rev-vdW-DF2 gives CaHgI2 (space group R-3m) a hole mass (harmonic mean over directions) of 0.604 m_e, a shear modulus (Hill average) of 5.90 GPa, a Young's modulus (Hill average) of 14.65 GPa, an elastic constant C11 of 23.83 GPa and an elastic constant C12 of 5.62 GPa.
SCAN gives TaSi5C4Ge2 (space group P3m1) a density of states within about 0.4 eV of the Fermi level of 0.261 states/eV per atom.
PBEsol gives ZnCd₂MgO₄ (space group Pmm2) an elastic Debye temperature of 303.7 K.
LDA predicts that SrPbHf2S5O (space group Imm2) has a computed band gap of 0.59 eV.